DFT results

Bi₄Sb₂Te₃S₆, two-dimensional crystal | BLYP (remark: doubtful: it includes the strain energy of another functional's geometry) | energy of mixing from Bi4Sb2Te9 and Bi4Sb2S9 as such sheets: 35.05 meV/atom